First-principles data

A surface Mo atom (bonded to 10 Mo, and to C of the adsorbate; level with the adsorbate-free surface's top heavy atom) beside the adsorbed product of the step Me* → CH2* + H* (earlier: Me is adsorbed alone) on bare (110)-oriented molybdenum surface (adsorbate coverage of 0.89 per nm²) was studied in r2SCAN on r2SCAN+rVV10 geometries (remark: the product may have lower forms), where its Bader effective charge of molybdenum in the ground state equals 0.23 e and its Bader charge on Mo in the core-hole state, including the charge of the hole equals -0.23 e.